First-principles data

1. ZrTeS [P3m1, trigonal]: r2SCAN+rVV10 wavelength of the reflectance dip 430 nm, reflectivity at the dip wavelength 25 %
2. Sc3Zn5 [I4/mmm]: r²SCAN wavelength of the reflectance dip 500 nm, reflectivity at the dip wavelength 47 %